DFT results

WIn2Ba3O9 in #71 by r2SCAN shifted to the HSE06 gap → E_onset (direct absorption, α = 1/μm) 4.33 eV, calculated offset of the absorption onset above the band gap 0.51 eV, E_onset (direct absorption, α = 10/μm) 4.73 eV, direct absorption coefficient at 589 nm 0.00 per μm, ideal solar cell efficiency for a 0.5 μm thick absorber with direct absorption only 0.0 %
VAlKCl6 in #163 by r2SCAN+U+rVV10 shifted to the HSE06 gap → E_onset (direct absorption, α = 1/μm) 4.38 eV, calculated offset of the absorption onset above the band gap 0.07 eV, E_onset (direct absorption, α = 10/μm) 6.75 eV, direct absorption coefficient at 589 nm 0.00 per μm, ideal solar cell efficiency for a 0.5 μm thick absorber with direct absorption only 0.0 %
C6H9Cl3O3 in #4 by r2SCAN+rVV10 shifted to the HSE06 gap → E_onset (direct absorption, α = 1/μm) 6.28 eV, calculated offset of the absorption onset above the band gap 0.05 eV, E_onset (direct absorption, α = 10/μm) 7.04 eV, direct absorption coefficient at 589 nm 0.00 per μm, ideal solar cell efficiency for a 0.5 μm thick absorber with direct absorption only 0.0 %
C9H12N6O5 in #2 by r2SCAN+rVV10 shifted to the HSE06 gap → E_onset (direct absorption, α = 1/μm) 3.42 eV, calculated offset of the absorption onset above the band gap 0.09 eV, E_onset (direct absorption, α = 10/μm) 4.09 eV, direct absorption coefficient at 589 nm 0.00 per μm, ideal solar cell efficiency for a 0.5 μm thick absorber with direct absorption only 0.5 %
LiBrF6 in #12 by r2SCAN+rVV10 shifted to the HSE06 gap → E_onset (direct absorption, α = 1/μm) 4.86 eV, calculated offset of the absorption onset above the band gap 0.12 eV, E_onset (direct absorption, α = 10/μm) 4.87 eV, direct absorption coefficient at 589 nm 0.00 per μm, ideal solar cell efficiency for a 0.5 μm thick absorber with direct absorption only 0.0 %
AgK3Rb4F8 in #166 by r2SCAN shifted to the HSE06 gap → E_onset (direct absorption, α = 1/μm) 7.13 eV, calculated offset of the absorption onset above the band gap 1.80 eV, E_onset (direct absorption, α = 10/μm) 7.62 eV, direct absorption coefficient at 589 nm 0.00 per μm, ideal solar cell efficiency for a 0.5 μm thick absorber with direct absorption only 0.0 %
Ba2BiV3O11 in P21/c by r2SCAN shifted to the HSE06 gap → E_onset (direct absorption, α = 1/μm) 4.46 eV, calculated offset of the absorption onset above the band gap 0.08 eV, E_onset (direct absorption, α = 10/μm) 4.50 eV, direct absorption coefficient at 589 nm 0.00 per μm, ideal solar cell efficiency for a 0.5 μm thick absorber with direct absorption only 0.0 %
tantalum pentabromide (TaBr5) in #12 by r2SCAN+rVV10 shifted to the HSE06 gap → E_onset (direct absorption, α = 1/μm) 3.07 eV, calculated offset of the absorption onset above the band gap 0.16 eV, E_onset (direct absorption, α = 10/μm) 3.18 eV, direct absorption coefficient at 589 nm 0.00 per μm, ideal solar cell efficiency for a 0.5 μm thick absorber with direct absorption only 3.9 %
CuNa2Si4O10 in #2 by r2SCAN shifted to the HSE06 gap → E_onset (direct absorption, α = 1/μm) 4.68 eV, calculated offset of the absorption onset above the band gap 0.06 eV, E_onset (direct absorption, α = 10/μm) 5.95 eV, direct absorption coefficient at 589 nm 0.00 per μm, ideal solar cell efficiency for a 0.5 μm thick absorber with direct absorption only 0.0 %
Na3Yb2B3O9 in #38 by r2SCAN shifted to the HSE06 gap → E_onset (direct absorption, α = 1/μm) 4.09 eV, calculated offset of the absorption onset above the band gap 0.09 eV, E_onset (direct absorption, α = 10/μm) 4.16 eV, direct absorption coefficient at 589 nm 0.00 per μm, ideal solar cell efficiency for a 0.5 μm thick absorber with direct absorption only 0.0 %
SnTc2F8 in C2/m by r2SCAN+rVV10 shifted to the HSE06 gap → E_onset (direct absorption, α = 1/μm) 3.20 eV, calculated offset of the absorption onset above the band gap 0.05 eV, E_onset (direct absorption, α = 10/μm) 3.32 eV, direct absorption coefficient at 589 nm 0.00 per μm, ideal solar cell efficiency for a 0.5 μm thick absorber with direct absorption only 2.8 %
Ni3Mo2O8(SeO3) in P-1 by r2SCAN+U shifted to the HSE06 gap → E_onset (direct absorption, α = 1/μm) 3.96 eV, calculated offset of the absorption onset above the band gap 0.43 eV, E_onset (direct absorption, α = 10/μm) 4.32 eV, direct absorption coefficient at 589 nm 0.00 per μm, ideal solar cell efficiency for a 0.5 μm thick absorber with direct absorption only 0.1 %
VZnMg30O32 in #123 by r2SCAN+U shifted to the HSE06 gap → E_onset (direct absorption, α = 1/μm) 6.21 eV, calculated offset of the absorption onset above the band gap 3.05 eV, E_onset (direct absorption, α = 10/μm) 6.69 eV, direct absorption coefficient at 589 nm 0.00 per μm, ideal solar cell efficiency for a 0.5 μm thick absorber with direct absorption only 0.0 %
Sr2O2H2ICl in #156 by r2SCAN shifted to the HSE06 gap+SOC → E_onset (direct absorption, α = 1/μm) 5.28 eV, calculated offset of the absorption onset above the band gap 1.24 eV, E_onset (direct absorption, α = 10/μm) 5.89 eV, direct absorption coefficient at 589 nm 0.00 per μm, ideal solar cell efficiency for a 0.5 μm thick absorber with direct absorption only 0.0 %
Fe2MnCa3O8 in #4 by r2SCAN+U shifted to the HSE06 gap → E_onset (direct absorption, α = 1/μm) 3.12 eV, calculated offset of the absorption onset above the band gap 0.07 eV, E_onset (direct absorption, α = 10/μm) 3.45 eV, direct absorption coefficient at 589 nm 0.00 per μm, ideal solar cell efficiency for a 0.5 μm thick absorber with direct absorption only 3.4 %
C18H20Ag2N8 in P-1 by r2SCAN+rVV10 shifted to the HSE06 gap → E_onset (direct absorption, α = 1/μm) 3.98 eV, calculated offset of the absorption onset above the band gap 0.23 eV, E_onset (direct absorption, α = 10/μm) 4.64 eV, direct absorption coefficient at 589 nm 0.00 per μm, ideal solar cell efficiency for a 0.5 μm thick absorber with direct absorption only 0.1 %